At the DFT-HSE06 level, orthorhombic As2SeO6 (Ccce) shows a computed E_g of 2.60 eV.
According to TPSSh, monoclinic potassium tetrachloroaurate (C2/c) has a computed E_g of 2.82 eV.
According to r2SCAN+SOC, rhombohedral Pb2CdSnSe4 (R-3m) has a computed E_g of 0.26 eV.
According to DFT-HSE06, monoclinic Cs3RhClF5 (Cm) (same cell size and shape as Rb3RhClF5) has a computed E_g of 4.21 eV.
According to DFT-HSE06, trigonal MnFe2Co4Pt2 (P3m1) has a computed E_g of 0.00 eV.
According to DFT-PBEsol, hexagonal Ti2ZrRuN4 (P-6m2) (same cell size and shape as Ti2MoRuN4) has a computed E_g of 0.00 eV.
At the DFT-HSE06 level, C10H14O4Pt (P-1) (+0.5% biaxial strain in the (001) plane) shows a computed E_g of 3.54 eV.
At the DFT (LDA) level, trigonal ZrSnS2Se2 (P-3m1) shows a computed E_g of 0.52 eV.
According to HSE06+D3(BJ), triclinic C6H6N4O2 (P-1) has a computed E_g of 3.89 eV.
At the AM05 level, tetragonal Rh5Au (P4/mmm) (same cell size and shape as Rh5Ni) shows a computed E_g of 0.00 eV.
At the HISS level, trigonal TiMoReS6 (P3m1) (same cell size and shape as TiMoReSe6) shows a computed E_g of 0.00 eV.
According to TPSS, hexagonal palladium silicide (P6_3/mmc) (pressurized to 5 GPa) has a computed E_g of 0.00 eV. Experimentally, Pd2Si (P-62m) at ambient pressure has a band gap of 0 eV (a metal, no gap).
According to HSE06@PBE, Ge4SSeTe2 (C2/m) has a computed E_g of 0.56 eV.
At the DFT-r2SCAN level, Sr3RhC3P2N (Pm) shows a computed E_g of 0.26 eV.
At the DFT (LDA) level, tetragonal PtPd2Au (P4/mmm) ((001) in-plane biaxial strain of +3%) shows a computed E_g of 0.00 eV.
According to DFT-r2SCAN, trigonal In2NP (P3m1) (P3m1 chemical order, 38% hetero-pairs) has a computed E_g of 0.00 eV.
According to DFT-HSE06, LaZn2Si2N (Cmmm) (on the lattice of LaMn2Si2N) has a computed E_g of 0.00 eV.
At the DFT-r2SCAN level, tetragonal Y2NbVO8 (I-4m2) ((110) in-plane biaxial strain of +0.5%) shows a computed E_g of 3.74 eV.
According to DFT-PBEsol, tetragonal Ti4AuAl3 (P4/mmm) has a computed E_g of 0.00 eV.
According to vdW-DF2, hexagonal CaAgAs (P6_3mc) (remark: doubtful: the gap is so narrow that the bands may be crossed or inverted) has a computed E_g of 0.05 eV.
At the DFT-HSE06 level, orthorhombic Ba5P4 (Cmce) shows a computed E_g of 1.60 eV.
According to DFT-PBEsol, Ba4Fe (Pm-3m) has a computed E_g of 0.00 eV.
According to DFT-r2SCAN, tetragonal ordered In0.5Ga0.5Sb (P4/mmm) (+1% axial strain in the [110] direction) has a computed E_g of 0.00 eV. Experimentally, unstrained In0.5Ga0.5Sb (alloy, F-43m) has a band gap of 0.43 eV.
At the TASK level, Ca3Al3Si2NbO14 (P321) shows a computed E_g of 5.04 eV.
According to DFT-HSE06, orthorhombic TaIr2Co (Amm2) has a computed E_g of 0.00 eV.
At the DFT-HSE06 level, tetragonal Pd6SbTe2 (I4mm) ((001) in-plane biaxial strain of +1%) shows a computed E_g of 0.00 eV.
At the rVV10 level, monoclinic HfSnSe2Te2 (Cm) (same cell size and shape as HfTiSe2Te2) shows a computed E_g of 0.00 eV.
At the BLYP level, Hf2Ir2Co2ZnIn (P-4m2) shows a computed E_g of 0.00 eV.
At the MN12-SX level, tetragonal VCu (P4/mmm) shows a computed E_g of 0.00 eV.
At the TPSS level, AgGaSe2O8 (C2/m) (+3.6% uniaxial strain along [001]) shows a computed E_g of 1.68 eV.
According to r2SCAN-L, Pb2STe (P-1) has a computed E_g of 0.89 eV.
At the DFT-HSE06 level, tetragonal YBa2Ag3O6 (P4/mmm) shows a computed E_g of 0.00 eV.